Calculated properties

Calculations on the (001) face of monoclinic Mg2Ni7 (C2/m) with r2SCAN yield a surface energy of 1.87 J m⁻². Calculations on the (221) face of cubic Ti6IrGa (Pm-3) with r2SCAN yield a surface energy of 2.13 J m⁻².